| crystal | symmetry | functional | remark | top zone-centre optical mode [cm^-1] |
|---|---|---|---|---|
| Hf5Zn | No. 65 | PBEsol | without LO-TO splitting | 148 |